DFT results

CuGa3As2Te2 (space group P-4m2) / HSE06 / smallest HSE06 direct gap between the first and second conduction bands near the band edge (up to 5 eV): 0.56 eV
TlAlTe2 (space group I4/mcm) / HSE06 / smallest HSE06 direct gap between the first and second conduction bands near the band edge (up to 5 eV): 1.78 eV
Ag2MgSnS4 (space group P-42m, No. 111) / HSE06 / smallest HSE06 direct gap between the first and second conduction bands near the band edge (up to 5 eV): 1.83 eV
Cu2GaBS4 (space group I-4, No. 82), carriers: electrons / HSE06 / smallest HSE06 direct gap between the first and second conduction bands near the band edge (up to 5 eV): 0.03 eV
ordered GaSe0.75S0.25 (space group P6_3mc, No. 186), carriers: electrons / HSE06 / smallest HSE06 direct gap between the first and second conduction bands near the band edge (up to 5 eV): 0.00 eV
AgCd2AlS4 (space group I-42m, No. 121) / HSE06 / smallest HSE06 direct gap between the first and second conduction bands near the band edge (up to 5 eV): 1.67 eV
chalcopyrite CuGaTe2 / HSE06 / smallest HSE06 direct gap between the first and second conduction bands near the band edge (up to 5 eV): 0.10 eV
IrSbTe (space group P2_13, No. 198) / HSE06 / smallest HSE06 direct gap between the first and second conduction bands near the band edge (up to 5 eV): 0.31 eV / limited density-of-states mass md for electrons with the HSE06 hybrid functional: 0.707 m₀